Formula & Space group & Case & Functional & Remark & Result \\
\hline
B8 MgTe & - & Ge_Te, 2.78% Ge substitution & DFT (PBEsol) & doubtful: the moment doesn't fit the electron count, so bands are partly filled on this k-mesh & net spin moment of the cell 1.495 μB; largest spin moment on one atom 0.435 μB \\
β-V2O5 & - & Al_V (4-fold site), 1/8 substitution & r2SCAN+rVV10 & - & net spin moment of the cell 2 μB; largest spin moment on one atom 0.750 μB \\
2H-AgAlO2 & - & Li_Al, 1/8 substitution & HLE16 & - & net spin moment of the cell 2.001 μB; largest spin moment on one atom 0.283 μB \\
HgGaAlS3Se & P1 & V_Ga⁰, 35-atom simulation cell & r2SCAN+rVV10 & - & net spin moment of the cell 1 μB; largest spin moment on one atom 0.392 μB \\
scheelite CaWO4 & - & Sc_Ca, 1/8 substitution & DFT (r2SCAN) & - & net spin moment of the cell 1 μB; largest spin moment on one atom 0.191 μB \\
RuAsP & P2/m & Ru_As⁰, 24-atom simulation cell & DFT (PBEsol) & - & net spin moment of the cell 0.989 μB; largest spin moment on one atom 0.483 μB \\
K2Te5 & C2/m & Sb_Te (4-fold site), 1/20 substitution & BLYP & doubtful & net spin moment of the cell 0.011 μB; largest spin moment on one atom 0.001 μB \\
Sr2PbO4-type Cd2SnO4 & - & Cr_Sn, 1/4 substitution & DFT (PBEsol) & - & net spin moment of the cell 1.938 μB; largest spin moment on one atom 1.737 μB \\
NiTeO & P4/nmm & Al substituting for Ni, 1 in 8 & DFT (PBEsol) & doubtful & net spin moment of the cell 5.472 μB \\
Li3TaO4 & P2/c & V_Li⁰ (site 1 of 6), 48-atom simulation cell & TASK & - & net spin moment of the cell 1 μB; largest spin moment on one atom 0.544 μB \\
CrVO4-type PVO4 & Cmcm & Si substituting for P, 1 in 6 & vdW-DF2 & not the ground state & net spin moment of the cell 11 μB; largest spin moment on one atom 1.796 μB \\
Sn2GeSi5 & P3m1 & Sb substituting for Ge (site 2 of 2), 1 in 6 & DFT (PBEsol) & doubtful & net spin moment of the cell 0.385 μB; largest spin moment on one atom 0.014 μB \\
Sr3Ta2O8 & R-3m & V_Sr⁰ (4-fold site), 52-atom simulation cell & DFT (r2SCAN) & - & net spin moment of the cell 2 μB \\
Mg2Cd4HgSe7 & R3m & As_Se (site 3 of 7), 1/28 substitution & r2SCAN+D4 & doubtful: the moment doesn't fit the electron count, so bands are partly filled on this k-mesh & net spin moment of the cell 0.556 μB; largest spin moment on one atom 0.134 μB \\
Ti2NbVO8 & Immm & Ru_Ti, 1/8 substitution & r2SCAN+D3(BJ) & doubtful & net spin moment of the cell 6 μB; largest spin moment on one atom 1.456 μB \\
Bi2Si3O9 & P63/m & V substituting for Bi, 1 in 4 & PBEsol+U & - & net spin moment of the cell 2 μB; largest spin moment on one atom 1.910 μB \\
FrRb4H5 & Immm & O_H (site 1 of 3), 1/15 substitution & DFT (PBEsol) & - & net spin moment of the cell 0.999 μB; largest spin moment on one atom 0.543 μB \\
Ba3NiGe2O8 & P-3m1 & F_O (5-fold site), 1/16 substitution & SOGGA & - & net spin moment of the cell 3.002 μB; largest spin moment on one atom 1.355 μB \\
Fe13Ge3 & Pm-3m & Bi_Ge, 1/6 substitution & DFT (PBEsol) & doubtful & net spin moment of the cell 50.91 μB \\
rhombohedral BaTiO3 & - & Na_Ti, 1/7 substitution & WC & - & net spin moment of the cell 2.979 μB; largest spin moment on one atom 0.206 μB \\
CoPtF6 & P-31c & Cr_Co, 25% Cr substitution & TASK & - & net spin moment of the cell 13 μB; largest spin moment on one atom 3.168 μB \\
2H-YCuO2 & - & Ge_Cu, 1/8 substitution & DFT (r2SCAN) & - & net spin moment of the cell 1 μB; largest spin moment on one atom 0.123 μB \\
ordered Hf0.5Zr0.25Ti0.25Se2 & P2/m & vanadium on the Hf site, 1/6 substitution & r2SCAN+D3(BJ) & doubtful: the moment doesn't fit the electron count, so bands are partly filled on this k-mesh & net spin moment of the cell 1.468 μB; largest spin moment on one atom 1.583 μB \\
BaCrSeO6 & C2 & O_i⁰, 27-atom simulation cell & DFT (PBEsol) & - & net spin moment of the cell 5.999 μB; largest spin moment on one atom 1.834 μB \\